## Al3F18Gd2La (Immm)
HSE06 hybrid DFT results
remark: doubtful: it includes the strain energy of another functional's geometry
alloy formation enthalpy from the Fm-3m parent compounds LaAlF6 and GdAlF6: 2.616 meV/atom

## MoReSe6Ta (Cm), 2D slab, 2 layers thick
HSE06+D3 results
cleavage energy E_cl: 0.36 J m⁻²

## IrRuSnTi (Imm2)
DFT (PBEsol) results
theoretical energy band gap: 0.00 eV

## Bi2PbS4 (R-3m), 2D slab, 2 layers thick
r2SCAN+rVV10 results
⟨d_NN⟩: 2.821 Å
separation of the outermost nuclei along the surface normal: 22.92 Å
mean spacing of neighbouring layers: 12.85 Å

## Au3GaMg4 (P4/mmm), neutral gold-on-gallium antisite, 32-atom supercell, elemental reference states
rMS-RPBEl results
remark: doubtful: it includes the strain energy of another functional's geometry
ΔE_f: -1.19 eV

## Ir2Nb4VZr (P-4m2)
DFT-LDA results
remark: doubtful: it includes the strain energy of another functional's geometry
heat of formation: -0.39 eV per atom

## AlCu6Zn5 (C2/m), copper-site palladium (next to 1 Al and 7 Zn), substituted fraction x = 1/18
DFT (PBEsol) results
average DOS within approximately ±0.4 eV of the Fermi level: 0.234 states/eV per atom

## Mg2Ir5AlB2 (P4/mbm), Fe substituting for Ir (4-fold site), 1 in 20
DFT (PBEsol) results
substitutional energy: 0.62 eV

## Pt2Se8SnTi (C2/m), neutral platinum-on-selenium antisite (site 3 of 4), 24-atom supercell, elemental reference states
r2SCAN+rVV10 results
ΔE_f: 1.33 eV

## BaCuGa2 (Cmcm)
EV93 results
average DOS within approximately ±0.2 eV of the Fermi level: 0.467 states/eV per atom

## Ru4CoNi3Al8 (I4/mmm)
PET-OMat-S (machine-learned potential) results
arithmetic mean of the Voigt and Reuss shear moduli: 111.8 GPa
VRH Young's modulus: 278.4 GPa
highest Γ-point phonon frequency of the simulation cell: 453.0 cm⁻¹
alloy formation enthalpy from the P4/mmm parent compounds RuCoAl2 and RuNiAl2: -7.529 meV/atom
Poisson's ratio (Hill): 0.245
aggregate compressional wave velocity V_P: 6.894 km s⁻¹

## AsGaIn5P5 (Pmm2), neutral phosphorus monovacancy (site 1 of 5), 24-atom supercell, elemental reference states
r2SCAN meta-GGA results
ΔE_f: 2.67 eV

## ordered Mg0.25Zn0.75Se0.75Te0.25 (11-20) (R3m), d_slab = 10.3 Å
DFT-LDA results
ionisation energy: 5.59 eV

## FeGe4La2 (Amm2)
r2SCAN meta-GGA results
remark: doubtful
lowest optical phonon frequency at Γ (imaginary shown as negative): 77.57 cm⁻¹

## GaAl2As3 (Pmn21), (100) surface, 10.0 Å film
r2SCAN meta-GGA results
E_surf: 0.82 J m⁻²

## Ca2SnS4 (Pbam), neutral Sn vacancy, 28-atom cell
r2SCAN meta-GGA results
net magnetic moment of the simulation cell (spin only): 4 μB
largest atomic spin magnetic moment: 0.594 μB